Calculated properties

formula	symmetry	case	theory	remark	top zone-centre optical mode [1/cm]
CuZnAs	P63mc	(11-20)-plane biaxial strain: +1.6%	PET-MAD-S 1.6 (machine-learned potential)	without LO-TO splitting	228
CaGaAlSe2S2	P21	under biaxial strain of +1.6% in the (010) plane, other dimensions fixed	PBEsol	without LO-TO splitting	432
Pd7Cd	Fm-3m	-	HSE06	without LO-TO splitting	215
Sc2O2Se	P-3m1	-	PBEsol	without LO-TO splitting	494
rock-salt ScSe	Fm-3m	+2% biaxial strain in the (001) plane, other dimensions held	PBEsol	without LO-TO splitting	249
InGaZnO4	R3m	-4.5% axial strain along [11-20] at fixed cross-section	PBEsol	without LO-TO splitting	660
RbIF	I4/mmm	-	HSE06	without LO-TO splitting	254
SrMgNI	P63mc	-	PET-OMAD-S (machine-learned potential)	without LO-TO splitting	464
TiPtS4	P-3m1	lattice fixed to that of TiPtSe4	optB88-vdW	without LO-TO splitting	312
W3V	Cmmm	-	PBEsol	without LO-TO splitting	275
AuZn5	P-62m	(0001)-plane biaxial strain: -0.5%	HSE06	without LO-TO splitting	199
Ga5Al3P8	P3m1	-	PBEsol	without LO-TO splitting	468
HfZrO4	P21/m	-	PBEsol	without LO-TO splitting	948
Hf2Cr3Mn	R-3m	+3.6% axial strain along [11-20] at fixed cross-section	PET-OMat-S (machine-learned potential)	without LO-TO splitting	317
BePb3STe3	R3m	-	r2SCAN	without LO-TO splitting	563
NaIO3	R3m	-	r2SCAN	without LO-TO splitting	759